DFT results

Calculations on SnSi8C in Cm with DFT (PBEsol) yield a VRH shear modulus G of 57.05 GPa, a VRH-averaged elastic modulus E of 142.6 GPa, a VRH Poisson's ratio of 0.249, an empirical Vickers hardness estimate of 8.615 GPa, a longitudinal sound velocity v_l (polycrystalline) of 7.392 km/s and a transverse sound velocity v_t of the polycrystalline aggregate of 4.272 km/s.
Calculations on ZrAuZn2 in F-43m with PET-OMat-S (machine-learned potential) yield a VRH shear modulus G of 24.11 GPa, a VRH-averaged elastic modulus E of 67.52 GPa, a second-order elastic constant C11 of 126.2 GPa, a second-order elastic constant C12 of 106.2 GPa, a second-order elastic constant C44 of 42.72 GPa and a VRH Poisson's ratio of 0.400.
With DFT (r2SCAN), we obtain for AgInSe2O8 in #12 a VRH shear modulus G of 20.70 GPa, a VRH-averaged elastic modulus E of 53.09 GPa, a VRH Poisson's ratio of 0.282, a longitudinal sound velocity v_l (polycrystalline) of 3.763 km/s, a transverse sound velocity v_t of the polycrystalline aggregate of 2.072 km/s and a Debye temperature (elastic) of 281.3 K.
With PET-OMAD-S+D3(BJ) (machine-learned potential), we obtain for InPS3Se in #1 a VRH shear modulus G of 13.56 GPa, a VRH-averaged elastic modulus E of 34.99 GPa and a VRH Poisson's ratio of 0.290.
With rVV10, we obtain for HfZrTi2S4Se4 in C2/m a VRH shear modulus G of 23.46 GPa, a VRH-averaged elastic modulus E of 58.26 GPa, a maximum zone-centre vibrational frequency of the computational cell of 315.1 cm^-1 and a VRH Poisson's ratio of 0.242.
Calculations on gamma-H4NBr in P4/nmm with PET-MAD-S 1.6+D3(BJ) (machine-learned potential) yield a VRH shear modulus G of 14.24 GPa, a VRH-averaged elastic modulus E of 33.74 GPa, a second-order elastic constant C11 of 36.39 GPa, a second-order elastic constant C12 of 9.95 GPa, a second-order elastic constant C13 of 8.18 GPa and a second-order elastic constant C33 of 35.32 GPa.
With MACE-MPA-0 (machine-learned potential), we obtain for Mg3RhCu2In3 in #189 a VRH shear modulus G of 24.17 GPa, a VRH-averaged elastic modulus E of 64.01 GPa, a second-order elastic constant C11 of 111.5 GPa, a second-order elastic constant C12 of 46.56 GPa, a second-order elastic constant C13 of 44.18 GPa and a second-order elastic constant C33 of 69.97 GPa.
With DFT (PBEsol), we obtain for Rb2PdCl3I in #38 a VRH shear modulus G of 7.04 GPa, a VRH-averaged elastic modulus E of 17.67 GPa, a VRH Poisson's ratio of 0.256, a longitudinal sound velocity v_l (polycrystalline) of 2.444 km/s, a transverse sound velocity v_t of the polycrystalline aggregate of 1.400 km/s and a Debye temperature (elastic) of 143.3 K.
Calculations on PbGeO4 in #30 with MACE-MPA-0 (machine-learned potential) yield a VRH shear modulus G of 23.76 GPa, a VRH-averaged elastic modulus E of 66.35 GPa, a maximum zone-centre vibrational frequency of the computational cell of 647.5 cm^-1, a PbO2–GeO2 mixing energy (Pbcn endmembers as reference) of 67.71 meV/atom, a VRH Poisson's ratio of 0.396 and a longitudinal sound velocity v_l (polycrystalline) of 4.185 km/s.
With MACE-MPA-0+D3(BJ) (machine-learned potential), we obtain for ZrTeSe4 in #12 a VRH shear modulus G of 13.73 GPa, a VRH-averaged elastic modulus E of 35.46 GPa and a VRH Poisson's ratio of 0.291.
Calculations on BaCaBi in P4/nmm with PET-OMat-S (machine-learned potential) yield a VRH shear modulus G of 12.73 GPa, a VRH-averaged elastic modulus E of 32.12 GPa, a second-order elastic constant C11 of 38.19 GPa, a second-order elastic constant C12 of 13.79 GPa, a second-order elastic constant C13 of 14.40 GPa and a second-order elastic constant C33 of 40.39 GPa.
Calculations on LaCo2SiP in #107 with MACE-MPA-0 (machine-learned potential) yield a VRH shear modulus G of 64.64 GPa, a VRH-averaged elastic modulus E of 163.4 GPa, a second-order elastic constant C11 of 237.5 GPa, a second-order elastic constant C12 of 72.85 GPa, a second-order elastic constant C13 of 90.92 GPa and a second-order elastic constant C33 of 115.6 GPa.
With DFT (r2SCAN), we obtain for Ca2Pd3Pt3Al4 in #65 a VRH shear modulus G of 65.40 GPa, a VRH-averaged elastic modulus E of 168.2 GPa, a VRH Poisson's ratio of 0.286, a longitudinal sound velocity v_l (polycrystalline) of 5.048 km/s, a transverse sound velocity v_t of the polycrystalline aggregate of 2.764 km/s and a Debye temperature (elastic) of 352.3 K.
Calculations on NiAs-type NiPo with PET-MAD-S 1.6 (machine-learned potential) yield a VRH shear modulus G of 32.24 GPa, a VRH-averaged elastic modulus E of 86.58 GPa, a second-order elastic constant C11 of 137.2 GPa, a second-order elastic constant C12 of 67.35 GPa, a second-order elastic constant C13 of 75.30 GPa and a second-order elastic constant C33 of 115.5 GPa.
With HISS, we obtain for NaPb4B3N6 in #229 a VRH shear modulus G of 42.06 GPa, a VRH-averaged elastic modulus E of 108.6 GPa, a second-order elastic constant C11 of 145.4 GPa, a second-order elastic constant C12 of 57.10 GPa, a second-order elastic constant C44 of 40.71 GPa and a VRH Poisson's ratio of 0.291.
With PET-OMAD-S (machine-learned potential), we obtain for Ir4Bi4Te3S in #146 a VRH shear modulus G of 62.28 GPa, a VRH-averaged elastic modulus E of 159.4 GPa, a maximum zone-centre vibrational frequency of the computational cell of 279.1 cm^-1, an IrBiTe–IrBiS mixing energy (P213 endmembers as reference) of 41.29 meV/atom, a VRH Poisson's ratio of 0.280 and a longitudinal sound velocity v_l (polycrystalline) of 4.034 km/s.
With SevenNet-0 (machine-learned potential), we obtain for Fe2PdPtTe8 in C2/m a VRH shear modulus G of 10.20 GPa, a VRH-averaged elastic modulus E of 28.38 GPa, a maximum zone-centre vibrational frequency of the computational cell of 219.5 cm^-1, a FePdTe4–FePtTe4 mixing energy (P2/m endmembers as reference) of 2.334 meV/atom, a VRH Poisson's ratio of 0.392 and a longitudinal sound velocity v_l (polycrystalline) of 2.655 km/s.
With SevenNet-0+D3(BJ) (machine-learned potential), we obtain for Ti3NiPt3Bi4 in #8 a VRH shear modulus G of 19.25 GPa, a VRH-averaged elastic modulus E of 54.57 GPa, a maximum zone-centre vibrational frequency of the computational cell of 245.9 cm^-1, a Ti3Pt4Bi4–Ti3Ni4Bi4 mixing energy (I-42m endmembers as reference) of -8.399 meV/atom, a VRH Poisson's ratio of 0.418 and a longitudinal sound velocity v_l (polycrystalline) of 3.471 km/s.
With DFT (PBEsol), we obtain for CaAs2 in #62 a VRH shear modulus G of 35.16 GPa, a VRH-averaged elastic modulus E of 85.72 GPa, a VRH Poisson's ratio of 0.219, a longitudinal sound velocity v_l (polycrystalline) of 4.530 km/s, a transverse sound velocity v_t of the polycrystalline aggregate of 2.718 km/s and a Debye temperature (elastic) of 319.1 K.
With PET-OMAD-S (machine-learned potential), we obtain for Ba8Te2SeSI4 in #71 a VRH shear modulus G of 15.59 GPa, a VRH-averaged elastic modulus E of 40.36 GPa, a maximum zone-centre vibrational frequency of the computational cell of 161.3 cm^-1, a Ba4TeSI2–Ba4TeSeI2 mixing energy (Cmmm endmembers as reference) of 0.500 meV/atom, a VRH Poisson's ratio of 0.294 and a longitudinal sound velocity v_l (polycrystalline) of 3.156 km/s.
Calculations on CdHg4Se2Te3 in #119 with MACE-MPA-0 (machine-learned potential) yield a VRH shear modulus G of 13.35 GPa, a VRH-averaged elastic modulus E of 35.75 GPa, a second-order elastic constant C11 of 60.51 GPa, a second-order elastic constant C12 of 19.27 GPa, a second-order elastic constant C13 of 31.89 GPa and a second-order elastic constant C33 of 46.03 GPa.
Calculations on CdHgZn3Te5 in #160 with PET-OMat-S (machine-learned potential) yield a VRH shear modulus G of 17.18 GPa, a VRH-averaged elastic modulus E of 44.75 GPa, a second-order elastic constant C11 of 63.04 GPa, a second-order elastic constant C12 of 25.10 GPa, a second-order elastic constant C13 of 22.60 GPa and a second-order elastic constant C33 of 73.84 GPa.
Calculations on Ga3Al2P3Sb2 in #44 with SevenNet-0 (machine-learned potential) yield a VRH shear modulus G of 25.36 GPa, a VRH-averaged elastic modulus E of 66.84 GPa, a VRH Poisson's ratio of 0.318, an empirical Vickers hardness estimate of 3.830 GPa, a longitudinal sound velocity v_l (polycrystalline) of 4.764 km/s and a transverse sound velocity v_t of the polycrystalline aggregate of 2.462 km/s.
Calculations on V9W2 in #12 with PET-OMat-S (machine-learned potential) yield a VRH shear modulus G of 28.53 GPa, a VRH-averaged elastic modulus E of 81.44 GPa, a maximum zone-centre vibrational frequency of the computational cell of 258.9 cm^-1, a VRH Poisson's ratio of 0.427, a longitudinal sound velocity v_l (polycrystalline) of 5.005 km/s and a transverse sound velocity v_t of the polycrystalline aggregate of 1.785 km/s.